Simulation summary

formula  system  functional  remark  result
SiO2(101) (α-cristobalite) with 4.9 F nm⁻²  etch step F2(g) → 2 F (near the surface, with no covalent bond to it), with none of the surface's bonds parted, where F isn't free, but shares its unpaired electron with O, 2.0 Å away (the first reaction of F2 near the Si-O back bond of (*O)SiF3; once the site has reacted with 2 HF), 1.63 nm² surface cell  rev-vdW-DF2//r2SCAN+rVV10  r2SCAN+rVV10 missed its lab check on barriers; a spin crossing wasn't calculated; another bond may react more easily; its electronic state is in doubt  reaction barrier with respect to the adsorbed reactant 1.10 eV; apparent activation barrier relative to the separated reactants 1.00 eV; reverse barrier 0.13 eV; highest overall barrier between any state and a later state on the energy profile 1.10 eV
H-saturated Si(100)-2×1 (two H per dimer, one on each Si)  reaction Si-H* + GaEt3 → Si-GaEt2* + C2H6 (ligand exchange on a hydrogen-ended surface), 1.18 nm² supercell  HSE06-D3(BJ)//r2SCAN+rVV10  not checked against measurements  ΔE‡ relative to the adsorbed reactants 0.96 eV; transition state energy ETS referenced to the non-interacting reactants 0.19 eV; activation barrier for the reverse reaction, starting from the adsorbed products 1.67 eV; overall kinetic barrier (largest E_later − E_earlier over all pairs of states, counting desorption) 0.96 eV